DFT results

crystal, space group, system, method, remark, isotropic ²⁹Si hyperfine coupling a [MHz], axial ²⁹Si hyperfine coupling b (A∥ = a + 2b) [MHz]
c-Si, -, "Ag_Si, charge 0, spin 1/2, about Cs symmetry, nucleus: Si with 4 Si at 2.35 to 2.36 Å, 3.78 Å from the atom with the most spin, mean of 4 alike", HSE06, "not the lowest state that a search found; not HSE06's ground state; may be spin-contaminated; sensitive to the k-mesh; rough, as it's sensitive to the k-mesh; the isotropic part lacks core polarization", -20.6, -4.45
hexagonal GaN, -, "Si_N, charge 0, spin 1/2, about C1 symmetry, nucleus: Si with 4 Ga at 2.22 to 2.31 Å, part of the defect and with the most spin", DD-PBE0 on HSE06 geometries, the isotropic part lacks core polarization, -3.44, -60.6
4H-SiC, P63mc, "Mg on Si's site next to a vacancy of Si, 4H polytype, charge +1, spin 3/2, on the quasi-cubic site of Si and the quasi-cubic site of Si, about C1 symmetry, nucleus: Si with 4 C at 1.85 to 1.90 Å, 1.85 Å from the atom with the most spin", r2SCAN on HSE06 geometries, a state with opposed spins is lower; the ground state is unsure; the isotropic part lacks core polarization, 17.8, 0.43
beta-Si3N4, P63/m, "Fe_Si, charge 0, spin 2, about Cs symmetry, nucleus: Si with 4 N at 1.73 Å, 3.05 Å from the atom with the most spin", HSE06, the ground state is unsure; the isotropic part lacks core polarization, -3.51, -0.59